Simulation summary

Calculations on the gas-phase dissociative ionization e⁻ + BMe2(OCH2CF3) → BMe2⁺ + OCH2CF3 + 2 e⁻ with CCSD(T)//ωB97X-D3(BJ) (remark: not checked against measurements) yield a thermochemical threshold energy at 0 K of 12.05 eV.
Calculations on a Hf atom (bonded to 6 O at 1.92 to 2.35 Å; 3.4 Å from the defect's centre; 1.2 Å into the monoclinic HfO2 from the interface) at an O vacancy (charge 0; 3.4 Å into the monoclinic HfO2 from the interface) in a stack of m-HfO2(001)/a-SiO2 heterostructure with PBEsol ΔSCF on HSE06 geometries (remark: atoms' shifts narrowly missed their lab check; one small model of the interface; the frozen core made Hf's shifts 21% too large in test molecules) yield a core-level Hf 4f binding-energy shift (relative to the same atom without the defect) of -0.20 eV, an initial-state part of the Hf 4f shift (relative to the same atom without the defect) of -0.03 eV and a final-state (screening) part of the Hf 4f shift (relative to the same atom without the defect) of -0.17 eV.
Calculations on NbN (space group No. 225) (relaxed [111] tensile loading at a fixed hydrostatic pressure of 8 GPa, with the pressurized crystal as the stress and strain reference) with RPBE (remark: not checked against measurements; in r2SCAN the structure is unstable, or nearly so, even before it's strained; another distortion may set in much earlier; earlier instabilities weren't tested) yield an ideal tensile strength (first peak of the true stress) of 99.6 GPa and an engineering tensile strain at the peak stress of 52.5 %.
With r2SCAN, we obtain for Hf-site Ta next to the H interstitial in o-HfO2 (space group No. 29) (charge -1, C1 symmetry, atom: the defect's H, with 1 Ta, 2 Hf and 3 O as neighbours) a single-atom (Einstein) wavenumber (stiffest axis, with all other atoms held) of 1684 cm-1, a single-atom (Einstein) wavenumber (middle axis, with all other atoms held) of 1453 cm-1 and a single-atom (Einstein) wavenumber (softest axis, with all other atoms held) of 976 cm-1.
With r2SCAN, we obtain for a Ga atom (neighbours O at 1.92, 1.94, 2.01 and 2.11 Å; H at 1.71 Å; nearest metal Ga at 2.85 Å; 1.71 Å from the defect) at interstitial H (charge -1; as H on metal; nearest metals Ga at 1.7 Å, Zn at 1.7 Å, Ga at 3.0 Å, Ga at 3.1 Å and Ga at 3.2 Å) in gallium zinc oxide (amorphous, 5 Ga per 1 Zn) (remark: not checked against measurements; a learned potential made the glass; usually not the lowest form at this charge; includes a lasting rearrangement of the glass; without the cell's charged background, about 0.2 eV higher per unit of positive charge; with the core hole its sign may differ) an initial-state Ga 1s binding-energy shift (relative to its element's mean in the defect-free film) of 0.45 eV and an initial-state Ga 1s binding-energy shift (relative to the same atom without the defect) of -0.21 eV.
Calculations on Ga on Si's site next to interstitial Mn in diamond cubic Si (space group Fd-3m) (charge +1, spin 5/2, about C3v symmetry, nucleus: Ga with 4 Si at 2.33 to 2.49 Å and 1 Mn at 2.47 Å, part of the defect, 2.47 Å from the atom with the most spin) with PBEsol on HSE06 geometries (remark: the isotropic part lacks core polarization) yield an isotropic ⁶⁹Ga hyperfine coupling a of -9.80 MHz and an axial ⁶⁹Ga hyperfine coupling b (A∥ = a + 2b) of -3.44 MHz.
Calculations on 3C-SiC (F-43m) with Be on 1.56% of the Si sites (7.6×10²⁰ cm⁻³) (periodic array of neutral dopants, at the undoped r2SCAN lattice, site symmetry 3m, no spin-orbit coupling) with r2SCAN (remark: not checked against measurements; another form is close in energy, and other methods may prefer it) yield a computed mean energy of the minority-spin impurity band in the gap (above the valence band edge) of 0.73 eV, a computed bottom of the minority-spin impurity band in the gap (above the valence band edge) of 0.57 eV, a computed top of the minority-spin impurity band in the gap (above the valence band edge) of 0.91 eV, a filling of the minority-spin impurity band in the gap of 0.0 %, a share on Be of the minority-spin impurity band in the gap of 7 % and a share on Be's neighbors of the minority-spin impurity band in the gap of 47 %.
Calculations on the reaction CuI* + H* → Cu* + HI* on Al-terminated θ-CuAl2(001) precovered with 19.2 H per nm² (A = 1.46 nm²) with RPBE//rev-vdW-DF2 (remark: this method puts whole depositions too far uphill; the surface itself rearranges) yield a reaction energy (each species adsorbed separately) of 0.95 eV.
With optB86b-vdW, we obtain for a 180°-twisted heterobilayer of CdCl2 atop HfSe2 with the stacking sequence AbC BaC (stacking listed bottom to top, anions in uppercase, layers strained to a common in-plane lattice constant) (remark: not checked against measurements) a valence band maximum relative to the vacuum above of -5.661 eV and a conduction band minimum relative to the vacuum above of -5.079 eV.
With PBE0-D3(BJ) on r2SCAN+rVV10 geometries, we obtain for the reaction Si-O + H2 → Si-H + H-O of one molecule with one Si-O bond in amorphous Hf2Si2O5N2 network (at one 1.59 Å bond picked as typical, with the attacked Si bonded to 2 O and 2 N, and the leaving O to 1 Si and 1 Hf at an angle of 171° to the bond) (remark: a learned potential made the glass; the attacked bond doesn't fully break) a computed gap of the cell at Γ (at the transition state) of 4.46 eV and a computed gap of the cell at Γ (in the product) of 4.78 eV.
Calculations on a B antisite on the N site next to a N antisite on the B site in hexagonal BN (defect charge 0, lattice constants taken from experiment) with r2SCAN (remark: the vacancy's electrons may be shared out unevenly) yield a Bader charge of N (one atom 0.5 Å from the defect's centre) of -1.45 e, a Bader charge of B (one atom 1.1 Å from the defect's centre) of 1.52 e, a Bader charge of B (one atom 1.4 Å from the defect's centre) of 2.18 e, a Bader charge of N (one atom 2.0 Å from the defect's centre) of -1.48 e, a Bader charge of B (one atom 2.1 Å from the defect's centre) of 1.40 e and a Bader charge of N (mean over 2 atoms 2.4 Å from the defect's centre) of -2.22 e.
With r2SCAN molecular dynamics, we obtain for the recoil ejection of TiO2 from the surface of initially clean TiN(100) with 5.6 O atoms added per nm² (16.89 eV outward normal kick, whole TiO2 moiety with shared ligands, anchored by 2 Ti-N and 2 O-Ti bonds, Ti 1.04 Å below the highest atom, 0.71 nm² cell, 0 K, 1 trajectory) a force pulling the TiO2 back (at 8.41 fs) of 7.44 eV/Å, a force pulling the TiO2 back (at 17.26 fs) of 7.08 eV/Å, a force pulling the TiO2 back (at 28.59 fs) of 5.06 eV/Å, a force pulling the TiO2 back (at 40.54 fs) of 3.54 eV/Å, a force pulling the TiO2 back (at 56.41 fs) of 2.44 eV/Å and a force pulling the TiO2 back (at 73.26 fs) of 1.83 eV/Å.
With r2SCAN, we obtain for the Ia-3 phase of In2O3 with iodine incorporated at 2.08% of its oxygen sites (9.5×10²⁰ dopants per cm³) (periodically doped with neutral impurities, r2SCAN cell parameters from before doping, excluding SOC) (remark: not checked against measurements) a Fermi level above the conduction band edge (undoped host with as many electrons in rigid bands) of 1.207 eV and a density of states at the Fermi level (undoped host with as many electrons in rigid bands) of 1.6e+21 per eV per cm³.
Calculations on AlN (P63mc) with Ge on 2.78% of the Al sites (1.3×10²¹ cm⁻³) (periodic array of neutral dopants, at the undoped r2SCAN lattice, no spin-orbit coupling) with TASK on r2SCAN geometries (remark: not checked against measurements; one dopant per cell can't show mixed charge states) yield a number of free carriers per dopant in the host's bands of 0.00.
With ωB97M-V/SMD//B3LYP-D4, we obtain for the first intermediate in the aqueous cleavage of the Si-Ge bond of SiH2(GeH3)-GeH3 (a cluster model of SiGe) by OH⁻ (no further explicit waters, etchant at 1 mol/L, associative path; at this point: adduct) a Si-Ge Wiberg bond order (bond to the leaving group) of 0.60, an intrinsic atomic orbital charge on the central Si of 0.71 e, an intrinsic atomic orbital charge on the leaving Ge of -0.06 e and a Si-O Wiberg bond order (new bond) of 0.63.
With r2SCAN ΔSCF on r2SCAN+rVV10 geometries, we obtain for a surface Al atom (bonded to 3 O, and to F of the adsorbate; 0.3 Å above the adsorbate-free surface's top heavy atom; one of 3 alike) beside the adsorbed product of the step WF5* → WF4* + F* (earlier: WF6 dissociates at its bond to F) on clean α-Al2O3(0001) (0.73 nm⁻² coverage) (remark: its lab check passed, but had no case like this; its calibration, in a metal, may not carry over; the product may have lower forms) a core-level Al 2p3/2 binding energy (from the vacuum level of the adsorbate-free surface, calibrated to one measured line) of 79.43 eV.
With r2SCAN+rVV10 with PBEsol's Born charges and ε∞, we obtain for Ba-substituted perovskite SrTiO3 (4 Ba on Sr sites per 8 formula units) (one quasi-random cell, (111) film at -2% biaxial strain, space group Cc, pseudocubic axes a ≤ b ≤ c, single domain at 0 K and fixed strain) (remark: this method missed its lab check; functionals disagree over twofold along one direction; functionals disagree on whether it's polar; for one orientation of the dopants; the cell is polar, so this may be a frozen ferroelectric's response; omits the quantum motion that keeps real SrTiO3 non-polar) a mean static permittivity of 153, a static permittivity normal to the film of 147, a static permittivity along a of 150, a static permittivity along b of 150 and a static permittivity along c of 158.
With transition-state theory on ωB97M-V//r2SCAN+rVV10, we obtain for the ligand transfer O* + WOF4 → O-WOF3* + F*, which hands F to a top Si atom (originally bonded to 4 O) on a-SiO2, 1.4 free OH per square nanometre (cell area 1.45 nm²) (remark: not checked against measurements; a higher saddle may lie on the way; one patch of a glass that a learned potential made; the site is in a strained three-membered ring; the surface is metastable, as it has a lower form) a log10 of the rate of crossing the barrier in s⁻¹ (from the gas at 1 Torr, per free site, 150 °C) of 1.8, a log10 of the rate of crossing the barrier in s⁻¹ (from the gas at 1 Torr, per free site, 250 °C) of 1.5, a log10 of the rate of crossing the barrier in s⁻¹ (from the gas at 1 Torr, per free site, 350 °C) of 1.4, a log10 of the rate constant of crossing the barrier in s⁻¹ (from the adsorbed state, 150 °C) of 2.3, a log10 of the rate constant of crossing the barrier in s⁻¹ (from the adsorbed state, 250 °C) of 4.4 and a log10 of the rate constant of crossing the barrier in s⁻¹ (from the adsorbed state, 350 °C) of 5.8.
With r2SCAN+rVV10, we obtain for the ZrSSe-on-PtSe2 bilayer, AbC AbC stacked, with the ZrSSe layer ordered Se-Zr-S upward (stacking listed bottom to top, anions in uppercase, layers strained to a common in-plane lattice constant) (remark: not checked against measurements) a valence band maximum relative to the vacuum above (at 0.24 of the way from Γ to K) of -5.817 eV, a share of the valence band maximum on layer 1 from the bottom of 79 %, a share of the valence band maximum on layer 2 from the bottom of 21 %, a conduction band minimum relative to the vacuum above (at M) of -5.194 eV, a share of the conduction band minimum on layer 1 from the bottom of 1 % and a share of the conduction band minimum on layer 2 from the bottom of 99 %.
With optB88-vdW on rev-vdW-DF2 geometries, we obtain for an ordered monolayer of the carboxylic acid C7HF5O2 (R-COOH → RCOO* + H*, R = pentafluorophenyl, H* on a surface anion) on unpassivated (110) face of rutile-structured TiO2 (areal density 2.09 nm⁻², 2-molecule supercell) (remark: not checked against measurements; sensitive to the slab's thickness) a reaction energy per molecule (from the uncoated surface and the gas, negative if favourable) of -2.36 eV.
With r2SCAN+rVV10, we obtain for the band of the Zn-C stretch of CH2 bonded to C and Zn (one mode per cell) at the reacting site after the step ZnEt2 → ZnEt* + Et* on Ru(0001), with a quarter layer of O in hcp hollows (2×2) (simulation cell of 1.0 nm²) (remark: the product may have lower forms) a mean length of the stretching bonds of 1.949 Å, a Cartesian force constant between the bond's two atoms (along the bond) of 10.2 eV/Å² and a share of the named motion in the band of 75 %.
With ωB97M-V/SMD//B3LYP-D4, we obtain for the second transition state (TS2) on the pathway in which OH⁻ attacks GaCl2(H2O)-SbH2 (a cluster representing GaSb) in water and breaks its Ga–Sb bond (3 further explicit waters, etchant at 1 mol/L, hydrolysis; at this point: H transfer) an intrinsic atomic orbital charge on the central Ga of 1.06 e and an intrinsic atomic orbital charge on the leaving Sb of -0.22 e.
With r2SCAN on r2SCAN+rVV10 geometries, we obtain for an F atom (bonded to S, and to Zr of the surface) of intact adsorbed SF6 on clean m-ZrO2(-111) (0.75 nm⁻² coverage) (remark: less sure, as electrons probably drifted into a level that the hole pulls down) a Bader charge of F (with the core hole, counting its charge) of 0.02 e and an adsorbate's gain of Bader electrons with the core hole (which overstates the charge transfer) of 0.15.
Calculations on an O atom (neighbours Zn at 1.88 Å (which has 4 O), Ga at 1.92 Å (5 O), Zn at 1.95 Å (4 O); 2.62 Å from the defect) at interstitial H (charge -1; as H on metal; nearest metals Ga at 1.5 Å, Zn at 2.8 Å, Zn at 2.9 Å, Ga at 3.1 Å and Ga at 3.2 Å) in gallium zinc oxide (amorphous, 1 Ga per 1 Zn) with r2SCAN (remark: not checked against measurements; a learned potential made the glass; usually not the lowest form at this charge; without the cell's charged background, about 0.2 eV higher per unit of positive charge; with the core hole its sign may differ) yield an initial-state O 1s binding-energy shift (relative to its element's mean in the defect-free film) of -0.71 eV and an initial-state O 1s binding-energy shift (relative to the same atom without the defect) of -0.92 eV.
Calculations on an O atom (neighbours Ga at 1.80 Å (which has 4 O), Zn at 1.92 Å (4 O), Zn at 1.93 Å (5 O)) in gallium zinc oxide (amorphous, 2 Ga per 1 Zn) (no defects, quench #2, broadening = 1 eV, energy calibrated to expt. ZnO peak) with LAK with a full core hole on r2SCAN geometries (remark: such values missed their lab check; a learned potential made the glass) yield an onset of the O K-edge absorption (where the cross-section reaches 0.25 Mb) of 532.06 eV, a centroid of the O K-edge absorption (over 528 to 548 eV) of 538.52 eV, a peak energy of the O K-edge absorption (1st of 2 peaks) of 537.2 eV and a peak energy of the O K-edge absorption (2nd of 2 peaks) of 546.5 eV.
With LDA, we obtain for wurtzite-structure Zn0.67Mg0.33O with 2.08% cation-site occupancy by silicon and 2.08% charge-compensating metal-site vacancies (relaxed lattice parameters and positions (zero stress), one Zn30Mg16SiO48 SQS, no configurational averaging) (remark: the same calculation in HSE06 missed its lab check) a computed band gap (counting any defect levels) of 1.10 eV.
Calculations on Si-site Mn in TiSi (space group No. 62) (chemical potentials bounded by the elemental phases or spontaneous vacancy formation, competing compounds not considered) with r2SCAN (remark: not checked against measurements) yield a solution energy (Ti-rich, Mn from bulk Mn) of 0.42 eV and a solution energy (Si-rich, Mn from bulk Mn) of 2.03 eV.
Calculations on interstitial H in amorphous In2O3 (in cells of 150 atoms) (charge +1, as a hydroxyl whose O is bonded to In at 2.14 Å, In at 2.17 Å, In at 2.45 Å, with the next O 1.67 Å from H) with r2SCAN (remark: a learned potential made the glass; this method's wavenumbers just missed their lab check) yield a harmonic O-H stretch wavenumber of 3159 cm-1, a O-H bond length of 0.991 Å and a Bader charge of H of 0.61 e.
With r2SCAN, we obtain for an O atom (bonded to 1 In and 3 Zn; 2.55 Å from the defect) at interstitial H (charge -1; as a hydroxyl; nearest metals Zn at 2.1 Å, Zn at 2.3 Å, Zn at 2.4 Å, In at 2.5 Å and In at 2.7 Å) in amorphous In-Ga-Zn oxide (In:Ga:Zn = 2:1:3) (remark: not checked against measurements; a learned potential made the glass; the structure isn't a minimum in HSE06; metals trap two of the electrons, and in HSE06 such forms are almost never as stable as charge +1; includes a lasting rearrangement of the glass; without the cell's charged background, about 0.2 eV higher per unit of positive charge; with the core hole its sign may differ) an initial-state O 1s binding-energy shift (relative to its element's mean in the defect-free film) of -0.01 eV and an initial-state O 1s binding-energy shift (relative to the same atom without the defect) of -0.07 eV.
Calculations on a C atom (bonded to 3 H and Si; one of 3 alike) of intact adsorbed SiMe3(NMe2) on bare W(110) (coverage 0.88 per nm²) with r2SCAN ΔSCF on r2SCAN+rVV10 geometries (remark: not checked against measurements; the hole is probably overscreened in this small cell; a charge-transfer final state, so the main line may lie higher) yield a core-level C 1s binding-energy shift (relative to C bonded to 3 H and Si in gaseous SiMe3(NMe2), after adding the adsorbate-free surface's work function) of 0.44 eV.
Calculations on Sn-site Tc in tetragonal rutile SnO2 (charge +2, spin 1/2, about D2h symmetry, nucleus: Tc with 6 O at 1.89 to 1.93 Å, part of the defect and with the most spin) with r2SCAN on HSE06 geometries (remark: not checked against measurements) yield a quadrupole coupling eQVzz/h of ⁹⁹Tc of -23.9 MHz.
Calculations on (001)-oriented polar orthorhombic Hf0.5Zr0.5O2 (space group Pca2_1) between short-circuited titanium-terminated TiN(111) electrodes (8 cation planes thick, ordered alloy, rock-salt TiN strained to fit the film, abrupt single-domain model, polarization counted from cubic fluorite, with Pt in place of the metal of the electrode's first plane at its top interface, at the top electrode) with PBEsol on r2SCAN+rVV10 geometries (remark: the same calculation in r2SCAN+rVV10 missed its lab check; an electrode reconstructed; includes any change in the interface's bonding) yield a change in the electron barrier on polarization switching (pointing away from the electrode minus toward it) of -0.20 eV.